Calculated properties

r2SCAN+D3(BJ) gives a neutral missing S atom (v_S) (next to 1 Ta and 2 Ti) in monoclinic TiSnTaS6 (Cm, #8) (calculated in a cell of 27 atoms) a mean outward shift of the defect site's first shell of neighbours of 0.393 Å and a largest shift of a host atom of 0.467 Å. TASK gives W substituting for Mo in MoReSn2S8 (P-6m2) (1 in 4) (remark: doubtful: the cells may differ in a second way, such as a distortion that only some of them made, so their differences needn't come from the stated change) a density of states within about 0.4 eV of the Fermi level of 0.172 states/eV per atom.